WPd6Cu in No. 123 was studied in DFT (r2SCAN), where its number of electrons in occupied 5d states per W atom equals 4.6, its barycentre of the filled part of the W 5d band referenced to the Fermi energy equals -3.56 eV, its number of electrons in occupied 4d states per Pd atom equals 9.3, its barycentre of the filled part of the Pd 4d band referenced to the Fermi energy equals -3.12 eV, its number of electrons in occupied 3d states per Cu atom equals 9.8 and its barycentre of the filled part of the Cu 3d band referenced to the Fermi energy equals -1.88 eV.
LaNiCuSi2 in No. 119 was studied in DFT (r2SCAN), where its number of electrons in occupied 3d states per Cu atom equals 9.7, its barycentre of the filled part of the Cu 3d band referenced to the Fermi energy equals -3.67 eV, its number of electrons in occupied 3p states per Si atom equals 3.1 and its barycentre of the filled part of the Si 3p band referenced to the Fermi energy equals -3.19 eV.
Within DFT (r2SCAN), Hf2ON2 in No. 1 is found to have a number of electrons in occupied 5d states per Hf atom of 1.9, a mean energy of the filled hafnium 5d states measured from the valence band edge of -3.41 eV, a number of electrons in occupied 2p states per O atom of 5.0, a mean energy of the filled oxygen 2p states measured from the valence band edge of -4.17 eV, a number of electrons in occupied 2p states per N atom of 4.2 and a mean energy of the filled nitrogen 2p states measured from the valence band edge of -2.25 eV.
Within r2SCAN+rVV10, Rb2LaAcSe4 in No. 10 is found to have a number of electrons in occupied 5f states per Ac atom of 0.5, a mean energy of the filled actinium 5f states measured from the valence band edge of -1.84 eV, a number of electrons in occupied 4p states per Se atom of 4.9 and a mean energy of the filled selenium 4p states measured from the valence band edge of -0.94 eV.
La4InSbN in Cmcm was studied in r2SCAN+rVV10, where its number of electrons in occupied 5p states per In atom equals 2.3, its barycentre of the filled part of the In 5p band referenced to the Fermi energy equals -1.10 eV, its number of electrons in occupied 5s states per Sb atom equals 1.5, its barycentre of the filled part of the Sb 5s band referenced to the Fermi energy equals -9.35 eV, its number of electrons in occupied 5p states per Sb atom equals 3.7 and its barycentre of the filled part of the Sb 5p band referenced to the Fermi energy equals -2.61 eV.
Cs2SbF5 in No. 63 was studied in DFT (r2SCAN), where its number of electrons in occupied 5p states per Cs atom equals 5.9, its mean energy of the filled cesium 5p states measured from the valence band edge equals -6.30 eV, its number of electrons in occupied 5s states per Sb atom equals 1.6, its mean energy of the filled antimony 5s states measured from the valence band edge equals -5.18 eV, its number of electrons in occupied 5p states per Sb atom equals 1.3 and its mean energy of the filled antimony 5p states measured from the valence band edge equals -3.53 eV.
SrPt2GeSb in No. 11 was studied in DFT (r2SCAN), where its number of electrons in occupied 5d states per Pt atom equals 9.1, its barycentre of the filled part of the Pt 5d band referenced to the Fermi energy equals -3.67 eV, its number of electrons in occupied 4s states per Ge atom equals 1.5, its barycentre of the filled part of the Ge 4s band referenced to the Fermi energy equals -8.89 eV, its number of electrons in occupied 4p states per Ge atom equals 3.0 and its barycentre of the filled part of the Ge 4p band referenced to the Fermi energy equals -3.40 eV.
Within DFT (r2SCAN), La2PdAu3As4 in No. 115 is found to have a number of electrons in occupied 5d states per La atom of 2.0, a barycentre of the filled part of the La 5d band referenced to the Fermi energy of -3.09 eV, a number of electrons in occupied 4f states per La atom of 0.2, a barycentre of the filled part of the La 4f band referenced to the Fermi energy of -1.72 eV, a number of electrons in occupied 4d states per Pd atom of 9.2 and a barycentre of the filled part of the Pd 4d band referenced to the Fermi energy of -3.01 eV.
Within r2SCAN+rVV10, SrYAgTeSe2 in No. 63 is found to have a number of electrons in occupied 4d states per Ag atom of 9.8, a mean energy of the filled silver 4d states measured from the valence band edge of -4.48 eV, a number of electrons in occupied 4d states per Y atom of 1.8, a number of electrons in occupied 5s states per Te atom of 1.8, a mean energy of the filled tellurium 5s states measured from the valence band edge of -11.05 eV and a number of electrons in occupied 5p states per Te atom of 4.9.
Within DFT (r2SCAN), Ag3Au4Ga in No. 71 is found to have a number of electrons in occupied 4d states per Ag atom of 9.9, a barycentre of the filled part of the Ag 4d band referenced to the Fermi energy of -4.74 eV, a number of electrons in occupied 5d states per Au atom of 9.7, a barycentre of the filled part of the Au 5d band referenced to the Fermi energy of -4.54 eV, a number of electrons in occupied 4s states per Ga atom of 1.4 and a barycentre of the filled part of the Ga 4s band referenced to the Fermi energy of -6.84 eV.
Within DFT (r2SCAN), Nb6Mo5Mn in No. 71 is found to have a number of electrons in occupied 4d states per Nb atom of 4.2, a barycentre of the filled part of the Nb 4d band referenced to the Fermi energy of -2.21 eV, a number of electrons in occupied 4d states per Mo atom of 5.3, a barycentre of the filled part of the Mo 4d band referenced to the Fermi energy of -2.09 eV, a number of electrons in occupied 3d states per Mn atom of 5.6 and a barycentre of the filled part of the Mn 3d band referenced to the Fermi energy of -2.57 eV.
Within DFT (r2SCAN), Ca2GaNbO6 in No. 14 is found to have a number of electrons in occupied 4s states per Ga atom of 0.5, a mean energy of the filled gallium 4s states measured from the valence band edge of -5.70 eV, a number of electrons in occupied 4p states per Ga atom of 0.7, a mean energy of the filled gallium 4p states measured from the valence band edge of -3.53 eV, a number of electrons in occupied 4d states per Nb atom of 2.6 and a mean energy of the filled niobium 4d states measured from the valence band edge of -3.27 eV.
Within r2SCAN+rVV10, C7H7ClCoN2O4 in C2/c is found to have a number of electrons in occupied 3d states per Co atom of 7.2, a mean energy of the filled cobalt 3d states measured from the valence band edge of -1.97 eV, a number of electrons in occupied 2p states per C atom of 2.4, a mean energy of the filled carbon 2p states measured from the valence band edge of -6.91 eV, a number of electrons in occupied 2p states per O atom of 4.7 and a mean energy of the filled oxygen 2p states measured from the valence band edge of -4.89 eV.
KCuThSeS2 in No. 63 was studied in r2SCAN+rVV10, where its number of electrons in occupied 3p states per K atom equals 6.0, its mean energy of the filled potassium 3p states measured from the valence band edge equals -13.47 eV, its number of electrons in occupied 3d states per Cu atom equals 9.7, its mean energy of the filled copper 3d states measured from the valence band edge equals -1.65 eV, its number of electrons in occupied 6d states per Th atom equals 2.4 and its number of electrons in occupied 5f states per Th atom equals 0.7.
KGdPo2 in No. 166 was studied in r2SCAN+rVV10, where its number of electrons in occupied 3p states per K atom equals 6.0, its mean energy of the filled potassium 3p states measured from the valence band edge equals -14.12 eV, its number of electrons in occupied 5d states per Gd atom equals 1.8, its mean energy of the filled gadolinium 5d states measured from the valence band edge equals -2.16 eV, its number of electrons in occupied 4f states per Gd atom equals 7.1 and its mean energy of the filled gadolinium 4f states measured from the valence band edge equals -5.45 eV.
Within r2SCAN+U, Rb2ZnNiF6 in No. 225 is found to have a number of electrons in occupied 2p states per F atom of 5.8 and a mean energy of the filled fluorine 2p states measured from the valence band edge of -2.61 eV.